Computed values

Ca3CdO4 (Cmmm), -1.5% uniaxial strain along [100], other dimensions held by HSE06@PBE -> calculated bandgap energy 4.33 eV
orthorhombic TaTiMo2 (Cmm2) by DFT (PBEsol) -> volumetric mass density 10.90 g/cm^3, average distance from each atom to its closest neighbor 2.681 angstrom, cell length a 3.170 angstrom, unit cell dimension b 4.564 angstrom, c-axis lattice parameter 8.862 angstrom, mean bond length between the Ti site and its 14 nearest neighbours 2.947 angstrom
hexagonal SnSSe (P63mc) by HSE06@PBE -> calculated Eg (direct) 1.559 eV
orthorhombic TlGeI3 (Cmcm) by PET-MAD-S 1.6 (machine-learned potential) -> volume per atom 37.3 Å^3/atom
monoclinic VW2MoSi8 (P2/m), -2% (010) biaxial strain by PET-MAD-S 1.6 (machine-learned potential) -> volume per atom 12.6 Å^3/atom
monoclinic SnSi2O6 (C2), +1.2% (010) biaxial strain by HSEsol -> calculated bandgap energy 4.97 eV
MoTeC2Se2 (P2/m) by DFT (r2SCAN) -> N(E) within ~0.2 eV of EF 0.291 states/eV per atom
monoclinic La3YO6 (Cm), +1% (001) biaxial strain by DFT (PBEsol) -> effective mass of electrons 1.21 m_0
hexagonal Zn2SeTe (P-6m2), lattice fixed to that of Mn2SeTe by revPBE -> calculated bandgap energy 0.00 eV; vs measured: unstrained ZnSe0.5Te0.5 (alloy, F-43m): band gap = 2.3 eV
Sb2S3 (C2/m) by PBE+D3(BJ) -> volumetric mass density 4.675 g/cm^3, average distance from each atom to its closest neighbor 2.582 angstrom, cell length a 13.48 angstrom, unit cell dimension b 3.849 angstrom, c-axis lattice parameter 9.390 angstrom, lattice parameter β (conventional cell) 97.92 °; vs measured: Sb2S3 (orthorhombic, Pnma): density = 4.562 g/cm³ (298 K)
tetragonal Mn6Mg2CN (P4/mmm) by TPSS -> N(E) within ~0.2 eV of EF 0.871 states/eV per atom, spin polarization near the Fermi level -39.20 %, maximum site-projected spin moment 2.256 μ_B
CuAu-ordered InGaP2 (P-4m2) by DFT (PBEsol) -> bulk modulus B 75 GPa